Calculated properties

* gas-phase reaction Zr(OSiMe3)4 → Zr(OSiMe3)3 + OSiMe3: ωB97M(2)//PBE0-D3(BJ) (remark: not checked against measurements) reaction enthalpy for bond cleavage at 298 K 566.6 kJ/mol
* gas-phase reaction V(NtBu)Me3 → V(NtBu)Me2 + Me: ωB97M-V//PBE0-D3(BJ) reaction enthalpy for bond cleavage at 298 K 232.3 kJ/mol, Gibbs energy change on reaction at 298 K and 1 bar 185 kJ/mol, Gibbs energy change on reaction at 500 K and 1 bar 152 kJ/mol, Gibbs energy change on reaction at 700 K and 1 bar 119 kJ/mol